Calculated properties

Compound	Symmetry	Method	Result
Na2BeGeAs2	P3m1	HSE06	theoretical minimum direct band gap 1.76 eV; theoretical energy gap including spin-orbit interaction 1.52 eV
NiHg2CuF8	P-1, no. 2	HSE06	theoretical minimum direct band gap 3.18 eV; theoretical energy gap including spin-orbit interaction 3.13 eV
AgSeH	Aem2	HSE06	theoretical minimum direct band gap 2.38 eV; theoretical energy gap including spin-orbit interaction 1.73 eV
WCs2F6	P-3m1, no. 164	HSE06	theoretical minimum direct band gap 2.07 eV